Calculated properties

r²SCAN gives the (11-20) surface of CoNi2CuGa6 (P3m1) (no spin) a work function φ of 4.79 eV.
r²SCAN gives the (310) surface of La5InSe4 (I4/m) a r2SCAN molecular adsorption energy of H2 of -0.18 eV.
r²SCAN gives CsRuIr2As3 (1 0 0) (P2_1/m, No. 11) an E_surf of 0.18 J/m2.
r²SCAN predicts that CrB-type ScSi (0 1 0) (Cmcm, No. 63) has an E_surf of 1.21 J/m2.
r²SCAN+rVV10 gives Cs2Ca6Ag2SnSb3 (P4mm, No. 99) a ρ of 4.34 g/cm3, an E_hull (compound itself excluded from the hull) of 46 meV atom⁻¹, an E_coh of 3.18 eV/atom and a DOS(EF) of 0.10 per eV per atom.
r²SCAN predicts that YAgSe2 (Pnma, No. 62) has a shear modulus of 23 GPa and a Young's modulus E of 60 GPa.
r²SCAN+rVV10 predicts that the (20-1) surface of NaGdAu14Se16 (C2/m) (remark: may be polar) has an E_surf of 0.62 J/m2.
r²SCAN+rVV10 predicts that Cs12Ag5BiAuTa5Te22Se2 (C2, No. 5) has a magnetization M of 0.00 μB per atom.